Within rev-vdW-DF2//r2SCAN+rVV10, a neutral Mg atom on Ga's site in GaN(11-20) surface without adsorbates (periodic surface cell, 1.14 nm²) (remark: r2SCAN+rVV10 missed its lab check; may include the trapping of the dopant's carrier) is found to have a segregation energy from the fifth atomic layer to the top atomic layer (negative if favourable) of -0.49 eV, a segregation energy from the fifth atomic layer to the second atomic layer (negative if favourable) of 0.07 eV, a segregation energy E_seg in the third atomic layer relative to the fifth (negative if favourable) of -0.09 eV and a segregation energy from the fifth atomic layer to the fourth atomic layer (negative if favourable) of 0.04 eV.